{"formula": "La3Cu3Bi4", "sg": "I-43d", "case": "interstitial La, in the growth that favours it most", "xc": "r2SCAN+rVV10 with HSE06 band edges", "remark": "further charges may be stable", "midgap formation energy [eV]": 6.20}
{"formula": "Br7 Cs2 Ge2 Rb1", "sg": "No. 12", "case": "Ge self-interstitial, atomic chemical potentials pinned by the products of host decomposition", "xc": "r2SCAN+rVV10 with HSE06 band edges", "remark": "further charges may be stable", "midgap formation energy [eV]": 2.26}